pristine Si(100) in the p(2×2) asymmetric-dimer structure, one impact of a neutral 50 eV Ar atom, incident along the normal, on a line that passes 1.79 Å from Si at the top and 0.84 Å from Si 1.4 Å below the top, slab at 0 K / RPBE on r²SCAN geometries (remark: not checked against measurements; one trajectory, not a mean) / lasting energy change (of the relaxed slab and whatever left it, at rest, over the untouched slab and the free projectile): 8.88 eV